{"compound": "Ta3Nb4VN8", "space_group": "No. 8", "system": "(001) biaxial strain, ε = +2.4%", "method": "DFT-PBEsol", "electronic density of states near the Fermi level (within about 0.4 eV) [states/eV per atom]": 0.145, "E_strain [meV/atom]": 26.75, "average in-plane stress (tensile positive) [GPa]": 16.39}
{"compound": "B-phase VO2", "method": "DFT (LDA)", "electronic density of states near the Fermi level (within about 0.4 eV) [states/eV per atom]": 0.479, "spin polarization around the Fermi energy [%]": 63.83, "largest atomic spin magnetic moment [Bohr magnetons]": 1.006}
{"compound": "HfZrN2", "space_group": "No. 164", "method": "DFT-PBE", "electronic density of states near the Fermi level (within about 0.4 eV) [states/eV per atom]": 0.311}
{"compound": "NiAgIn", "space_group": "No. 156", "method": "DFT (r2SCAN)", "electronic density of states near the Fermi level (within about 0.4 eV) [states/eV per atom]": 0.481}
{"compound": "CoNiSi4", "space_group": "C2/m", "system": "+3% uniaxial strain along [001], other dimensions held", "method": "DFT-PBE", "electronic density of states near the Fermi level (within about 0.4 eV) [states/eV per atom]": 0.212, "E_strain [meV/atom]": 8.913, "applied uniaxial stress (σ > 0 for tension) [GPa]": 7.123}
{"compound": "CaMg4Zr", "space_group": "No. 187", "method": "DFT-PBE", "electronic density of states near the Fermi level (within about 0.4 eV) [states/eV per atom]": 0.983}
{"compound": "Mo3ReS8", "space_group": "No. 44", "system": "+2.4% [100] uniaxial strain, lateral dimensions fixed", "method": "GFN1-xTB (tight binding)", "remark": "doubtful: it relaxed to a cell whose proportions differ from the given one's by over 8%", "electronic density of states near the Fermi level (within about 0.4 eV) [states/eV per atom]": 0.226, "E_strain [meV/atom]": 4.176, "applied uniaxial stress (σ > 0 for tension) [GPa]": 3.061}
{"compound": "ZrMnSi", "space_group": "Pnma", "system": "spins ferromagnetic", "method": "DFT-PBEsol", "electronic density of states near the Fermi level (within about 0.4 eV) [states/eV per atom]": 0.754, "spin polarization around the Fermi energy [%]": 12.34, "largest atomic spin magnetic moment [Bohr magnetons]": 1.658}
{"compound": "CrSO6", "space_group": "No. 139", "system": "at 7.5 GPa", "method": "DFT-PBEsol", "electronic density of states near the Fermi level (within about 0.4 eV) [states/eV per atom]": 0.490}
{"compound": "TaPt7Si8", "space_group": "Pm", "method": "DFT (r2SCAN)", "electronic density of states near the Fermi level (within about 0.4 eV) [states/eV per atom]": 0.286}
{"compound": "FeI2", "space_group": "No. 164", "system": "(0001) biaxial strain, ε = +3%", "observed": "unstrained FeI2 (CdI2 type, P-3m1): ordered moment 3.7 μB (for Fe)", "method": "DFT (r2SCAN)", "electronic density of states near the Fermi level (within about 0.4 eV) [states/eV per atom]": 0.779, "largest atomic spin magnetic moment [Bohr magnetons]": 3.604}
{"compound": "Zr8Al2C3N3", "space_group": "No. 164", "method": "DFT (LDA)", "electronic density of states near the Fermi level (within about 0.4 eV) [states/eV per atom]": 0.388}
{"compound": "orthorhombic TiNiSi", "space_group": "No. 62", "system": "(100) biaxial strain, ε = +3%", "method": "DFT-PBE", "electronic density of states near the Fermi level (within about 0.4 eV) [states/eV per atom]": 0.626, "E_strain [meV/atom]": 22.71, "average in-plane stress (tensile positive) [GPa]": 8.944}
{"compound": "VSn3S7Se", "space_group": "No. 156", "method": "DFT (LDA)", "electronic density of states near the Fermi level (within about 0.4 eV) [states/eV per atom]": 0.308, "spin polarization around the Fermi energy [%]": 64.72, "largest atomic spin magnetic moment [Bohr magnetons]": 1.089}
{"compound": "Ca3AsBiO7", "space_group": "I4mm", "system": "on the lattice of Ca3AsTaO7", "method": "PBE+D3(BJ)", "electronic density of states near the Fermi level (within about 0.4 eV) [states/eV per atom]": 0.124}
{"compound": "MgCr6Al2GaAs3", "space_group": "No. 187", "system": "+1% (0001) biaxial strain, out-of-plane dimension fixed", "method": "DFT-PBE", "electronic density of states near the Fermi level (within about 0.4 eV) [states/eV per atom]": 0.748, "E_strain [meV/atom]": 3.213, "average in-plane stress (tensile positive) [GPa]": 3.648}